HSE06 run on Si vacancy with added 3 H near the interface of SiO2 on 4H-SiC(11-20), 2.3 Å into the 4H-SiC from interface 1 (remark: one site in one model; this method missed its lab check) finished: transition level above valence band of 4H-SiC (0/-1) = 1.48 eV